Simulation summary

We ran r²SCAN on r²SCAN+rVV10 geometries on one NO molecule in a-C:H network whose H atomic fraction is 36% (represented by C96H54) (remark: not checked against measurements; the glass is a bond-switching model; the search can miss sites where the gas takes an electron or reacts; in some cells a lower path may be missing, or the barrier is only a lower bound for its path, or the gas reacts beyond the saddle) and found that its barrier to permeation (highest point of the easiest path through the glass, relative to the free gas, median over 5 cells) is 1.50 eV and its barrier to diffusion (highest point of the easiest path through the glass, relative to the lowest site, median over 5 cells) is 1.34 eV. When one CH4 molecule in hydrogenated amorphous silicon carbide (a-SiC:H, 42 at.% H, Si40C44H60 cell) (single-cell bottleneck, center-to-nearest-atom distance 1.55 Å in the pristine glass, closest gas–glass approach 1.59 Å between H and H) is calculated with PBE0-D3(BJ) on r²SCAN+rVV10 geometries (remark: not checked against measurements; the glass is a bond-switching model), the barrier to permeation (highest point of the easiest path through the glass, relative to the free gas) is 1.42 eV and the barrier to diffusion (highest point of the easiest path through the glass, relative to the lowest site) is 1.40 eV. When one H2 molecule in organosilicate glass (SiCOH) with 25% of the bridging O atoms replaced by CH2 (Si32C16O48H32 supercell) is calculated with PBE0-D3(BJ) on r²SCAN+rVV10 geometries (remark: not checked against measurements; the glass is a bond-switching model; in some cells the top is approximate, as no saddle converged), the barrier to permeation (highest point of the easiest path through the glass, relative to the free gas, median over 5 cells) is 0.21 eV and the barrier to diffusion (highest point of the easiest path through the glass, relative to the lowest site, median over 5 cells) is 0.36 eV. When one H2 molecule in glassy Al2O3 (at the bottleneck of one simulation cell, within a ring of 5 Al and 5 O, centered 1.83 Å from the nearest atom of the unperturbed glass, shortest contact H···O 1.95 Å) is calculated with PBE0-D3(BJ) on r²SCAN+rVV10 geometries (remark: not checked against measurements; a learned potential made the glass), the barrier to permeation (highest point of the easiest path through the glass, relative to the free gas) is 1.75 eV and the barrier to diffusion (highest point of the easiest path through the glass, relative to the lowest site) is 1.64 eV. When one NH3 molecule in hydrogenated amorphous silicon carbonitride (SiCN:H) with 39% H (modelled as Si36N22C28H54) (at one cell's bottleneck, in a ring of 13 Si, 10 C and 3 N atoms, centred 1.84 Å from the nearest atom of the undisturbed glass, closest contact H to H 2.01 Å) is calculated with r²SCAN+rVV10 (remark: not checked against measurements; the glass is a bond-switching model), the barrier to permeation (highest point of the easiest path through the glass, relative to the free gas) is 0.37 eV, the barrier to diffusion (highest point of the easiest path through the glass, relative to the lowest site) is 0.90 eV and the zero-point correction to the barrier to permeation is 0.08 eV. When one Xe atom in low-density amorphous SiO2 (at the bottleneck of one simulation cell, within a ring of 10 Si and 10 O, centered 2.88 Å from the nearest atom of the unperturbed glass, shortest contact Xe···O 3.08 Å) is calculated with PBE0-D3(BJ) on r²SCAN+rVV10 geometries (remark: not checked against measurements; the glass is a bond-switching model; the top is approximate, as no saddle converged), the barrier to permeation (highest point of the easiest path through the glass, relative to the free gas) is 0.17 eV and the barrier to diffusion (highest point of the easiest path through the glass, relative to the lowest site) is 0.60 eV. When one triplet O2 molecule in organosilicate glass (SiCOH) in porous form (methyl:Si = 2:3, cell formula Si27C18O45H54) is calculated with PBE0-D3(BJ) on r²SCAN+rVV10 geometries (remark: not checked against measurements; the glass is a bond-switching model; the search can miss sites where the gas takes an electron or reacts; in some cells the top is approximate, as no saddle converged, or a lower path may be missing), the barrier to permeation (highest point of the easiest path through the glass, relative to the free gas, median over 5 cells) is -0.12 eV and the barrier to diffusion (highest point of the easiest path through the glass, relative to the lowest site, median over 5 cells) is 0.05 eV. We ran r²SCAN on r²SCAN+rVV10 geometries on one He atom in amorphous SiO2 with one OH group to six Si (modelled as Si36O75H6) (at one cell's bottleneck, in a ring of 11 Si and 11 O atoms, centred 1.54 Å from the nearest atom of the undisturbed glass, closest contact He to H 1.78 Å) (remark: not checked against measurements; the glass is a bond-switching model) and found that its barrier to permeation (highest point of the easiest path through the glass, relative to the free gas) is 0.27 eV and its barrier to diffusion (highest point of the easiest path through the glass, relative to the lowest site) is 0.28 eV. When one N2 molecule in amorphous SiOCN with 11% H (modelled as Si40O40N18C10H14) (at one cell's bottleneck, in a ring of 7 Si, 2 N and 5 O atoms, centred 1.76 Å from the nearest atom of the undisturbed glass, closest contact N to O 2.38 Å) is calculated with r²SCAN on r²SCAN+rVV10 geometries (remark: not checked against measurements; the glass is a bond-switching model; for the intact gas, which may also react with the glass), the barrier to permeation (highest point of the easiest path through the glass, relative to the free gas) is 2.38 eV and the barrier to diffusion (highest point of the easiest path through the glass, relative to the lowest site) is 2.48 eV. We ran r²SCAN on r²SCAN+rVV10 geometries on one H2O molecule in glassy Si2N2O (at the bottleneck of one simulation cell, within a ring of 7 Si, 6 N and 1 O, centered 0.96 Å from the nearest atom of the unperturbed glass, shortest contact H···O 1.38 Å) (remark: not checked against measurements; a learned potential made the glass; for the intact gas, which may also react with the glass) and found that its barrier to permeation (highest point of the easiest path through the glass, relative to the free gas) is 2.96 eV and its barrier to diffusion (highest point of the easiest path through the glass, relative to the lowest site) is 3.14 eV. When one Ar atom in Si44N62H26 model of a-SiN:H with 20% hydrogen content (in one cell's bottleneck window, ringed by 6 silicon and 6 nitrogen atoms, centered 1.03 Å from the nearest atom of the unperturbed matrix, closest approach 2.16 Å between argon and hydrogen) is calculated with PBE0-D3(BJ) on r²SCAN+rVV10 geometries (remark: not checked against measurements; the glass is a bond-switching model), the barrier to permeation (highest point of the easiest path through the glass, relative to the free gas) is 3.90 eV and the barrier to diffusion (highest point of the easiest path through the glass, relative to the lowest site) is 4.20 eV. We ran r²SCAN+rVV10 on one H2 molecule in glassy TiO2 (at the bottleneck of one simulation cell, within a ring of 5 Ti and 5 O, centered 1.64 Å from the nearest atom of the unperturbed glass, shortest contact H···O 1.85 Å) (remark: not checked against measurements; a learned potential made the glass; for the intact gas, which may also react with the glass; a lower path may be missing) and found that its barrier to permeation (highest point of the easiest path through the glass, relative to the free gas) is 1.72 eV, its barrier to diffusion (highest point of the easiest path through the glass, relative to the lowest site) is 1.71 eV and its zero-point correction to the barrier to permeation is 0.20 eV. We ran rev-vdW-DF2 on r²SCAN+rVV10 geometries on one NH3 molecule in a-Si:H (10% H, H12Si108 cell) (bottleneck of one simulation box, all-Si ring of size 12, nearest atom of the unperturbed glass 2.25 Å from the center, minimum guest–host separation r(H···H) = 1.79 Å) (remark: not checked against measurements; a learned potential made the glass; bonds of the glass change; for the intact gas, which may also react with the glass; another electronic state may be lower; a lower path may be missing) and found that its barrier to permeation (highest point of the easiest path through the glass, relative to the free gas) is 2.50 eV. We ran r²SCAN on r²SCAN+rVV10 geometries on one Cl2 molecule in amorphous Si4O5N2 (at one cell's bottleneck, in a ring of 8 Si, 2 N and 6 O atoms, centred 1.82 Å from the nearest atom of the undisturbed glass, closest contact Cl to O 2.64 Å) (remark: not checked against measurements; a learned potential made the glass; for the intact gas, which may also react with the glass) and found that its barrier to permeation (highest point of the easiest path through the glass, relative to the free gas) is 2.43 eV and its barrier to diffusion (highest point of the easiest path through the glass, relative to the lowest site) is 1.88 eV. We ran r²SCAN on r²SCAN+rVV10 geometries on one Kr atom in phosphosilicate glass with one P to eight Si (modelled as Si32P4O74) (at one cell's bottleneck, in a ring of 9 Si and 9 O atoms, centred 1.37 Å from the nearest atom of the undisturbed glass, closest contact Kr to O 2.73 Å) (remark: not checked against measurements; the glass is a bond-switching model) and found that its barrier to permeation (highest point of the easiest path through the glass, relative to the free gas) is 1.82 eV and its barrier to diffusion (highest point of the easiest path through the glass, relative to the lowest site) is 1.87 eV. When one H2 molecule in B-doped silica glass with B/Si = 4/15 (simulated as Si30B8O72) (at the bottleneck of one simulation cell, within a ring of 7 Si, 3 B and 10 O, centered 2.49 Å from the nearest atom of the unperturbed glass, shortest contact H···O 2.40 Å) is calculated with r²SCAN+rVV10 (remark: not checked against measurements; the glass is a bond-switching model; one of the path's saddles is unconfirmed, so the barrier may be too low), the barrier to permeation (highest point of the easiest path through the glass, relative to the free gas) is 0.09 eV, the barrier to diffusion (highest point of the easiest path through the glass, relative to the lowest site) is 0.21 eV and the zero-point correction to the barrier to permeation is 0.09 eV. When one NO molecule in borophosphosilicate glass with a 3:2:14 molar ratio of boron to phosphorus to silicon (model composition Si28B6P4O75) (bottleneck in one cell, ring of 5 Si + 1 B + 1 P + 7 O, center 1.95 Å from the closest atom of the pristine glass, closest contact d(N–O) = 2.36 Å) is calculated with r²SCAN+rVV10 (remark: not checked against measurements; the glass is a bond-switching model; the search can miss sites where the gas takes an electron or reacts), the barrier to permeation (highest point of the easiest path through the glass, relative to the free gas) is 0.48 eV, the barrier to diffusion (highest point of the easiest path through the glass, relative to the lowest site) is 0.82 eV and the zero-point correction to the barrier to permeation is 0.05 eV. We ran rev-vdW-DF2 on r²SCAN+rVV10 geometries on one Xe atom in Si42C10O64 model of amorphous silicon oxycarbide containing 9 at.% carbon and no hydrogen (at the bottleneck of one simulation cell, within a ring of 7 Si and 7 O, centered 2.31 Å from the nearest atom of the unperturbed glass, shortest contact Xe···O 2.70 Å) (remark: not checked against measurements; the glass is a bond-switching model) and found that its barrier to permeation (highest point of the easiest path through the glass, relative to the free gas) is 2.64 eV and its barrier to diffusion (highest point of the easiest path through the glass, relative to the lowest site) is 3.06 eV. We ran PBE0-D3(BJ) on r²SCAN+rVV10 geometries on one Ar atom in amorphous SiBCN with 8 at.% H (Si28B24N54C8H10 model) (one cell's bottleneck, ring composition 8 Si, 3 B, 11 N, center 1.98 Å from the nearest unperturbed host atom, shortest guest–host distance 2.27 Å (Ar–H)) (remark: not checked against measurements; the glass is a bond-switching model) and found that its barrier to permeation (highest point of the easiest path through the glass, relative to the free gas) is 1.45 eV. We ran r²SCAN on r²SCAN+rVV10 geometries on one N2 molecule in low-k organosilicate glass (SiCOH) with a 1:1 CH3:Si ratio (Si22C22O33H66 supercell) (at the migration bottleneck of one glass model, centred 1.81 Å from the nearest atom before gas insertion, tightest contact 2.46 Å from guest N to host H) (remark: not checked against measurements; the glass is a bond-switching model; one of the path's saddles is unconfirmed, so the barrier may be too low) and found that its barrier to permeation (highest point of the easiest path through the glass, relative to the free gas) is 0.39 eV and its barrier to diffusion (highest point of the easiest path through the glass, relative to the lowest site) is 0.41 eV. When one triplet O2 molecule in FSG (SiOF) with 7 at.% F (modeled as Si36F8O68) (at the migration bottleneck of one glass model, centred 2.51 Å from the nearest atom before gas insertion, tightest contact 2.64 Å from guest O to host F) is calculated with r²SCAN on r²SCAN+rVV10 geometries (remark: not checked against measurements; the glass is a bond-switching model; the search can miss sites where the gas takes an electron or reacts), the barrier to permeation (highest point of the easiest path through the glass, relative to the free gas) is 0.20 eV and the barrier to diffusion (highest point of the easiest path through the glass, relative to the lowest site) is 0.30 eV. We ran r²SCAN+rVV10 on one He atom in a-SiCN:H with 21 at.% H (modeled as Si46N32C26H28) (one cell's bottleneck, ring composition 6 Si, 4 C, 2 N, center 1.35 Å from the nearest unperturbed host atom, shortest guest–host distance 1.80 Å (He–H)) (remark: not checked against measurements; the glass is a bond-switching model) and found that its barrier to permeation (highest point of the easiest path through the glass, relative to the free gas) is 1.27 eV, its barrier to diffusion (highest point of the easiest path through the glass, relative to the lowest site) is 1.31 eV and its zero-point correction to the barrier to permeation is 0.08 eV. When one He atom in glassy AlN is calculated with r²SCAN+rVV10 (remark: not checked against measurements; a learned potential made the glass; in some cells counted from a lower form of the glass), the barrier to permeation (highest point of the easiest path through the glass, relative to the free gas, median over 5 cells) is 2.44 eV, the barrier to permeation with zero-point energy (highest point of the easiest path through the glass, relative to the free gas, median over 5 cells) is 2.53 eV, the barrier to diffusion (highest point of the easiest path through the glass, relative to the lowest site, median over 5 cells) is 1.86 eV and the barrier to diffusion with zero-point energy (highest point of the easiest path through the glass, relative to the lowest site, median over 5 cells) is 1.89 eV. When one Ar atom in glassy GeS2 (at the migration bottleneck of one glass model, centred 2.48 Å from the nearest atom before gas insertion, tightest contact 3.02 Å from guest Ar to host S) is calculated with r²SCAN on r²SCAN+rVV10 geometries (remark: not checked against measurements; a learned potential made the glass; the top is approximate, as no saddle converged), the barrier to permeation (highest point of the easiest path through the glass, relative to the free gas) is 0.92 eV and the barrier to diffusion (highest point of the easiest path through the glass, relative to the lowest site) is 0.90 eV. When one Ne atom in amorphous sp²-bonded BN (at one cell's bottleneck, in a ring of 8 B and 8 N atoms, centred 2.15 Å from the nearest atom of the undisturbed glass, closest contact Ne to N 2.33 Å) is calculated with r²SCAN on r²SCAN+rVV10 geometries (remark: not checked against measurements; the glass is a bond-switching model), the barrier to permeation (highest point of the easiest path through the glass, relative to the free gas) is 0.75 eV and the barrier to diffusion (highest point of the easiest path through the glass, relative to the lowest site) is 0.76 eV. When one H2 molecule in glassy InGaZnO4 (at the migration bottleneck of one glass model, centred 1.51 Å from the nearest atom before gas insertion, tightest contact 1.86 Å from guest H to host O) is calculated with r²SCAN on r²SCAN+rVV10 geometries (remark: not checked against measurements; a learned potential made the glass; bonds of the glass change; for the intact gas, which may also react with the glass; the gas reacts beyond the saddle), the barrier to permeation (highest point of the easiest path through the glass, relative to the free gas) is 1.86 eV and the barrier to diffusion (highest point of the easiest path through the glass, relative to the lowest site) is 1.72 eV. We ran PBE0-D3(BJ) on r²SCAN+rVV10 geometries on one Kr atom in glassy HfSiO4 (at the bottleneck of one simulation cell, within a ring of 4 Hf, 2 Si and 6 O, centered 2.04 Å from the nearest atom of the unperturbed glass, shortest contact Kr···O 2.67 Å) (remark: not checked against measurements; a learned potential made the glass; the top is approximate, as no saddle converged) and found that its barrier to permeation (highest point of the easiest path through the glass, relative to the free gas) is 2.06 eV and its barrier to diffusion (highest point of the easiest path through the glass, relative to the lowest site) is 2.44 eV.